{"compound": "rhombohedral Rh3Cu", "space_group": "No. 166", "method": "MACE-MPA-0 (machine-learned potential)", "atomic volume [Å³/atom]": 13.8}
{"compound": "monoclinic ordered SnS0.5Se1.5", "space_group": "No. 8", "system": "two-dimensional crystal, layer count 1", "method": "rVV10", "remark": "doubtful", "electron affinity (EA) [eV]": 5.47}
{"compound": "Co4Pd", "space_group": "R-3m", "system": "(11-20) surface, 8.9 Å film", "method": "DFT-HSE06", "calculated energy gap [eV]": 0.00}
{"compound": "Mo3S2Se4", "system": "As substituting for S (site 2 of 2) in a sheet, 25% As", "method": "DFT-PBEsol", "remark": "doubtful", "work function φ [eV]": 5.26}
{"compound": "Ca2Pt2Sn", "space_group": "C2/m", "system": "In substituting for Sn, 1 in 6", "method": "DFT-r2SCAN", "a [Å]": 9.875, "unit-cell edge length b [Å]": 5.760, "lattice constant c [Å]": 4.446, "average distance from the dopant site to its 4 nearest neighbors [Å]": 2.692, "atomic volume change ΔΩ/Ω_0 [%]": -0.057}
{"compound": "tetragonal Mg2Y(001) surface", "space_group": "No. 141", "system": "13.8-Å-thick slab", "method": "mBEEF", "work function φ [eV]": 3.06}
{"compound": "tetragonal V8Ir", "space_group": "No. 139", "method": "DFT-HSE06", "calculated energy gap [eV]": 0.00}
{"compound": "AgCu6", "space_group": "R-3", "system": "(11-20) surface, 3.4 Å film", "method": "DFT-PBEsol", "work function φ [eV]": 4.70}